We ran PBE0@PBE on a slab cut parallel to the (11-20) plane of Hg2S5Zn3 (around 8 Å in thickness, indices relative to the ordered structure's axes, outermost S exchanged for Te) and found that its conduction band minimum below the vacuum level is 3.4 eV.